First-principles data

| Crystal | Space group | Case | Functional | Volume [Å3/atom] |
|---|---|---|---|---|
| Ga₄Al₃NSb₆ | R3m | - | r2SCAN meta-GGA | 26.4 |
| FrAgF₅ | C2/m | under biaxial strain of +1% in the (010) plane | HSE06 hybrid DFT | 19.9 |
| Mg2Zn3S3Te2 | R3m | -1% uniaxial strain along [1-100] | r2SCAN meta-GGA | 24.3 |
| BaSrLaCa3 | I4/mmm | - | r²SCAN+SOC | 47.5 |
| Al₃B₂P₅ | Imm2 | - | r²SCAN+rVV10 | 16.6 |
| Ca₂PdNiZn | Imm2 | under biaxial strain of -1.5% in the (001) plane | HSE12s | 20.4 |
| Si₃CSn₂ | Imm2 | under biaxial strain of +1.5% in the (100) plane | HSE06 hybrid DFT | 20.9 |
| MgPdZn₂ | P4/mmm | - | HSE06 hybrid DFT | 15.3 |